Calculated properties

When monoclinic Na2Li2ZrO4 (C2/m) is calculated with RPA@r2SCAN, the E_form is -2.5 eV per atom.
We ran PBEsol on SrRuTeO6 (P312) (at 20 GPa) and found that its lowest zone-center optical phonon frequency (negative if imaginary) is 65.33 cm^-1.
When Hf2CS (R-3m) is calculated with PBEsol, the elastic-constant Debye temperature TD is 416.0 K.
We ran LDA on tetragonal ordered GaAs0.8Sb0.2 (I-4m2) (cell parameters taken from Al5As4Sb) (remark: doubtful: the gap is so narrow that the bands may be crossed or inverted) and found that its calculated smallest direct gap is 0.049 eV.
We ran PET-OMat-S (machine-learned potential) on cubic Rb2HgTe (Fm-3m) (remark: without LO-TO splitting) and found that its ω_max(Γ) is 71 cm^-1.
When Ti2PdSb3 (P-4m2) is calculated with r²SCAN, the E_form is -0.4 eV per atom.
We ran PBEsol on monoclinic ordered PtSi0.75Ge0.25 (Pm) (under uniaxial strain of -1% in the [001] direction) and found that its atomic volume is 15 Å3/atom.
We ran LDA on orthorhombic Mg2PbGeN4 (Pmn2_1) and found that its E_form is -0.5 eV per atom.
When YSnAs2 (P4/mmm) is calculated with PBEsol, the elastic-constant Debye temperature TD is 275.7 K.
We ran LDA on tetragonal ZnPtAl5 (P4/mmm) (cell parameters taken from MgPtAl5) and found that its calculated energy gap is 0.0 eV.
When tetragonal Sr2LaCu (P4mm) is calculated with HSE06, the density of electronic states g(E) within roughly 0.2 eV on either side of the Fermi level is 0.981 states/eV per atom.
We ran vdW-DF-C09 on tetragonal CaAuZn2Ge (I4mm) and found that its density of electronic states g(E) within roughly 0.2 eV on either side of the Fermi level is 0.358 states/eV per atom.
We ran HSE06 on monoclinic PbBiO2F (P2_1/m) (under uniaxial strain of +0.75% in the [001] direction) and found that its calculated smallest direct gap is 3.401 eV.
When orthorhombic Sc4As3Te (Cmmm) is calculated with vdW-DF-C09, the density of electronic states g(E) within roughly 0.2 eV on either side of the Fermi level is 0.287 states/eV per atom.
We ran PET-MAD-S 1.6 (machine-learned potential) on cubic Rb2NaZnF6 (Fm-3m) and found that its bulk modulus K is 45 GPa.
We ran PBEsol on Al2SSe2 (Imm2) and found that its polycrystalline transverse sound velocity is 2.428 km s⁻¹ and its elastic-constant Debye temperature TD is 279.0 K.
When monoclinic Ba3Mg2As4 (C2/m) is calculated with r²SCAN, the average distance from Ba to its 6 nearest neighbors is 3.410 Å.
We ran optB86b-vdW on rhombohedral Ga4AlP2Bi3 (R3m) and found that its density of electronic states g(E) within roughly 0.2 eV on either side of the Fermi level is 0.107 states/eV per atom.
We ran PET-MAD-S 1.6 (machine-learned potential) on rhombohedral CsLuO2 (R-3m) and found that its bulk modulus K is 85 GPa.
When cubic Nb2VW (Fm-3m) is calculated with PET-OMat-S (machine-learned potential), the Hill shear modulus is 23.54 GPa, the Young's modulus (Voigt–Reuss–Hill average) is 67.83 GPa, the second-order elastic constant C11 is 265.1 GPa, the second-order elastic constant C12 is 155.0 GPa, the second-order elastic constant C44 is 12.21 GPa and the νH is 0.441.
We ran HSE06 on davemaoite (calcium metasilicate) (Pm-3m) and found that its calculated energy gap is 5.9 eV.
We ran PBEsol on orthorhombic V5Pb (Cmmm) and found that its atomic volume is 15 Å3/atom.
When trigonal Hf3SSe4Te (P3m1) is calculated with HSE06+D3(BJ), the second-order elastic constant C33 is 58.75 GPa, the second-order elastic constant C44 is 18.40 GPa and the νH is 0.201.
When MgZn4Te5 (I-4m2) is calculated with LDA, the calculated energy gap is 1.4 eV.